{"formula": "YIn4", "sg": "#74", "xc": "r2SCAN meta-GGA", "number of 4d electrons per yttrium atom in filled states": 2.3, "band center ε_4d − EF of occupied Y states [eV]": -2.25, "number of 5s electrons per indium atom in filled states": 1.1, "band center ε_5s − EF of occupied In states [eV]": -5.41, "number of 5p electrons per indium atom in filled states": 1.9, "band center ε_5p − EF of occupied In states [eV]": -3.35}
{"formula": "ScPSe", "sg": "#129", "xc": "r2SCAN meta-GGA", "V/N [Å^3/atom]": 18}
{"formula": "Y2MnScS6", "sg": "#14", "xc": "r2SCAN meta-GGA", "electron band mass [mₑ]": 2.70}
{"formula": "MoNi14Pt", "sg": "#38", "xc": "r2SCAN meta-GGA", "NN Ni–Ni separation [Å]": 2.45, "shortest Ni–Pt distance [Å]": 2.49, "shortest Mo–Ni distance [Å]": 2.51}
{"formula": "LiVRhGa", "sg": "#216", "xc": "r2SCAN meta-GGA", "electron band mass [mₑ]": 0.66}
{"formula": "CaScPt2Ga2", "sg": "#164", "xc": "r2SCAN meta-GGA", "DOS(EF) [per eV per atom]": 0.56}
{"formula": "CaMnI4", "sg": "#12", "xc": "HSE06 hybrid DFT", "size of the largest magnetic moment inside any manganese atomic sphere [μB]": 4.65}
{"formula": "VCrNiPt", "sg": "Pmmm", "xc": "r2SCAN meta-GGA", "Js [T]": 0.33, "spin polarisation P(EF) [%]": 3}